Calculated properties

The ligand transfer O* + COCl2 → O-COCl* + Cl*, which hands Cl to a top Si atom (originally bonded to 4 O) on amorphous SiO2 with 1.4 free OH per nm² (surface unit cell of 1.45 nm²) was studied in ωB97M-V//r2SCAN+rVV10 (remark: not checked against measurements; one patch of a glass that a learned potential made; the site is in a strained three-membered ring; the surface is metastable, as it has a lower form), where its activation energy from the adsorbed state equals 1.71 eV, its energy of the TS referenced to the separated reactants equals 1.13 eV, its activation barrier in the reverse direction equals 2.63 eV and its highest overall barrier between any state and a later state on the energy profile equals 1.71 eV.